Within PET-MAD (a learned potential), a-SiO2 model B with C migrating along O-Si(IV)-O around site 140 (Si-O-Si = 164° and 145°) is found to have an E_final − E_initial for the jump of 0.102 eV and an E_mig of 2.25 eV. Within PET-MAD (a learned potential), aluminum diffusion via the Si⁰–Si²⁺–O pathway at a rough SiO2/Si(001) interface (entry 27: d(Si–Si) = 2.45 Å, ∠Si–O–Si = 142°) is found to have an E_final − E_initial for the jump of -0.877 eV and an E_mig of 0.245 eV. N hopping along Si⁰-Si²⁺-O at a Si(001)/SiO2 interface, model B (entry 35: Si-Si 2.42 Å, Si-O-Si 145°) at -4.5% strain was studied in PET-MAD (a learned potential), where its E_final − E_initial for the jump equals 4.23 eV and its E_mig equals 5.27 eV. Within PET-MAD (a learned potential), Si hopping along O-Si⁴⁺-O in amorphous SiO2, model B (around 112: Si-O-Si 145° and 138°) at +8.0% strain is found to have an E_final − E_initial for the jump of -0.856 eV and an E_mig of 1.69 eV. Within PET-MAD (a learned potential), the hop of sulfur along Si(III)-O-Si(IV) (across site 12, bond angle of 136° at O) at the model C interface between silicon (110) and SiO2 under -0.1% strain is found to have an E_final − E_initial for the jump of -0.158 eV and an E_mig of 0.793 eV. Within r2SCAN (CP2K, on a learned potential's structure), O migration along CH2–Si⁴⁺–CH2 (each CH2 substituting for O) at the Si(001)/SiO2 interface under +7.0% strain (model A, around site 10, Si–O–Si angles 134° and 118°) is found to have an E_final − E_initial for the jump of -0.435 eV and an E_mig of 3.88 eV. Within PET-MAD (a learned potential), As hopping along Si⁰-Si³⁺-O at a Si(111)/SiO2 interface, model A (entry 3: Si-Si 2.34 Å, Si-O-Si 124°) is found to have an E_final − E_initial for the jump of 2.92 eV and an E_mig of 2.92 eV. O hopping along Si⁰-Si³⁺-SiH2(for O) at a Si(111)/SiO2 interface, model E (entry 33: Si-Si 2.43 Å, Si-O-Si 131°) was studied in PET-MAD (a learned potential), where its E_final − E_initial for the jump equals 0.443 eV and its E_mig equals 3.40 eV. Within HSE06 (VASP, on relaxed structures), Ge diffusion via the O-Si⁴⁺-O path in a-SiO2 (model E, +1.5% strain, around 32, ∠Si-O-Si = 120° and 133°) is found to have an E_final − E_initial for the jump of 0.335 eV and an E_mig of 2.11 eV. Within PET-MAD (a learned potential), O hopping along O-Si⁴⁺-O at a Si(110)/SiO2 interface, model D (around 16: Si-O-Si 129° and 152°) is found to have an E_final − E_initial for the jump of 0.155 eV and an E_mig of 1.12 eV. Within PET-MAD (a learned potential), C hopping along NH(for O)-Si⁴⁺-O at a Si(001)/SiO2 interface, model A (around 4: Si-O-Si 126° and 162°) at +4.0% strain is found to have an E_final − E_initial for the jump of 1.84 eV and an E_mig of 3.27 eV. Te jump in a-SiO2 (model C, path O–Si⁴⁺–O, site 38, θ(Si–O–Si) = 127°, 138°) was studied in PET-MAD (a learned potential), where its E_final − E_initial for the jump equals -1.71 eV and its E_mig equals 0.46 eV.